DFT results

When a (110)-oriented Ni₃CoFe surface in I4mm (5.2 Å slab) is calculated with r2SCAN, the net moment is 1.47 μB/atom.
When In₃Ti₃Sc in P6₃/m is calculated with MACE-MPA-0 (machine-learned potential) (remark: without LO-TO splitting), the top optical phonon is 183 cm-1.
When Al₅InAs₆ in C2 is calculated with EV93, the mean electronic relative permittivity is 8.992 and the long-wavelength refractive index (mean over directions) is 2.999.
We ran HSE06+D3 on TiP₂O₆F₂ in P-3m1 and found that its theoretical band gap is 4.13 eV.